zirconium nitride (space group Fm-3m, cubic), interstitial Sb (Sb_i) diffusion; DFT-r2SCAN; Bader charge of Sb (in the lowest state) -1.40 e; magnetic moment of Sb (in the lowest state) 0 μB; relaxation volume (in the lowest state) 37.5 Å³; shortest Sb-Zr distance (in the lowest state) 2.57 Å; shortest Sb-N distance (in the lowest state) 3.24 Å
TiSi2 (space group Cmcm), Sb migration by the interstitial mechanism, axes a < c < b; DFT-r2SCAN; Bader charge of Sb (at the transition state) -0.53 e; magnetic moment of Sb (at the transition state) 0 μB; relaxation volume (at the transition state) 35.9 Å³; shortest Sb-Si distance (at the transition state) 2.53 Å; shortest Sb-Ti distance (at the transition state) 2.59 Å
rhodium (space group Fm-3m, cubic), Sb diffusing by the vacancy mechanism, substitutional on the Rh site, paired with V_Rh; DFT-r2SCAN; Bader charge of Sb (at the transition state) 0.68 e; magnetic moment of Sb (at the transition state) 0 μB; relaxation volume (at the transition state) 3.4 Å³; shortest Sb-Rh distance (at the transition state) 2.65 Å